Simulation summary

1. amorphous HfO2 surface with an OH density of 6.7 nm⁻², HfCl4 adsorbed on a full inhibitor layer of phenylphosphonic acid (bound by PhPO3H2 + OH* → PC6H5O3* + H* + H2O; 3.3 per nm²), lateral cell area: 1.19 nm²: transition-state theory on HSE06-D3(BJ)//r²SCAN+rVV10 (remark: not checked against measurements; it binds more strongly between the inhibitors; one patch of a glass that a learned potential made; rates may be too high at low temperature; with estimated vibrations) Ea(molecular desorption, 250 °C) in the Arrhenius rate law 1.22 eV, log10 of the first-order rate constant for molecular desorption in s⁻¹ at 150 °C 4.2, log10 of the first-order rate constant for molecular desorption in s⁻¹ at 250 °C 7.0, log10 of the first-order rate constant for molecular desorption in s⁻¹ at 350 °C 8.9